Within RPBE, Rh(111)-supported Fe4 cluster (unreacted with the surface) (remark: the same calculation in r2SCAN+rVV10 missed its lab check) is found to have an energy of the heaped or upright form less the flat-lying form of 0.86 eV.
Within r²SCAN+rVV10, a 3-atom Bi cluster on bare wurtzite ZnO(10-10) (unreacted with the surface) (remark: this method missed its lab check) is found to have an energy of the heaped or upright form less the flat-lying form of 0.90 eV.
Within rev-vdW-DF2, a 4-atom iridium cluster adsorbed on the α-cristobalite SiO2(101) surface bearing 2.4 trimethylsiloxy and 2.4 OH groups per nm² (unreacted with the surface) (remark: the same calculation in r2SCAN+rVV10 missed its lab check; may include a change of the surface itself; an atom lies within the surface; rests on an intact structure that is metastable against reacting with the surface; the flat form isn't level) is found to have an energy of the heaped or upright form less the flat-lying form of 0.26 eV.
Re_5/β-Si3N4(10-10), NH2 density 4.5 nm⁻², NH density 4.5 nm⁻² (unreacted with the surface) was studied in r²SCAN+rVV10 (remark: this method missed its lab check; may include a change of the surface itself; rests on an intact structure that is metastable against reacting with the surface), where its energy of the heaped or upright form less the flat-lying form equals -2.92 eV.
Within HSE06+D3(BJ)//r²SCAN+rVV10, Nb_4 cluster supported on a MoTe2 monolayer (unreacted with the surface) (remark: the same calculation in r2SCAN+rVV10 missed its lab check; the program warned about an electronic state) is found to have an energy of the heaped or upright form less the flat-lying form of -0.69 eV.
a 5-atom Nb cluster on hydroxylated monoclinic HfO2(-111), with 2.3 terminal OH and 2.3 bridging OH per nm² (unreacted with the surface) was studied in rev-vdW-DF2 (remark: the same calculation in r2SCAN+rVV10 missed its lab check; rests on an intact structure that is metastable against reacting with the surface; the flat form isn't level), where its energy of the heaped or upright form less the flat-lying form equals -1.32 eV.
In_4 on TiN(111):F, with F in all sites of the next N layer (unreacted with the surface) was studied in r²SCAN+rVV10 (remark: this method missed its lab check; an idealized termination), where its energy of the heaped or upright form less the flat-lying form equals 0.51 eV.
a 6-atom Fe cluster on Si(111), with one CH3 on each top Si atom (unreacted with the surface) was studied in HSE06+D3(BJ)//r²SCAN+rVV10 (remark: the same calculation in r2SCAN+rVV10 missed its lab check; may include a change of the surface itself; an atom lies within the surface; the lowest form lies wholly beneath the top layer; rests on an intact structure that is metastable against reacting with the surface; the program warned about an electronic state; the flat form may be barely stable, or a saddle; its magnetic state differs between methods; the flat form isn't level), where its energy of the heaped or upright form less the flat-lying form equals 0.29 eV.